* Ni2GaSb (nickel gallium antimonide) (space group Pmn21, no. 31): DFT-LDA (remark: doubtful: it includes the strain energy of another functional's geometry) formation energy -0.23 eV per atom
* Bi4Sb2Se9, free-standing 2D crystal: DFT (PBE) (remark: doubtful: it includes the strain energy of another functional's geometry) formation energy -0.34 eV per atom
* rock-salt SnSe (space group Fm-3m): RPBE formation energy -0.44 eV per atom; vs expt.: SnSe (Pnma): formation enthalpy = -91 kJ/mol
* W2S3Se (space group Pm, no. 6): r²SCAN+rVV10 (remark: doubtful: it includes the strain energy of another functional's geometry) formation energy -0.87 eV per atom
* In3Ga2P5 (space group I-4m2): PET-OMAD-S (machine-learned potential) formation energy -0.26 eV per atom
* Cs2ZrPAs (space group Immm, no. 71): r²SCAN+SOC (remark: doubtful: it includes the strain energy of another functional's geometry) formation energy -0.38 eV per atom
* CsRbK2Nb4O12 (space group I4/mmm, no. 139): MACE-MPA-0 (machine-learned potential) formation energy -2.50 eV per atom
* PtFeCo6 (space group Fm-3m): PET-OMat-S (machine-learned potential) formation energy -0.02 eV per atom
* Cs2SnBr2I4 (space group I4/mmm, no. 139): DFT (PBE) formation energy -1.34 eV per atom
* Ta8CoNi3 intermetallic (space group P422, no. 89): PET-OMat-S (machine-learned potential) formation energy -0.24 eV per atom
* MoSeTe (space group C2/m): PBE+D3(BJ) formation energy -0.46 eV per atom
* InGaAl2O6 (indium gallium aluminum oxide) (space group Cm, no. 8): DFT (PBE) formation energy -2.26 eV per atom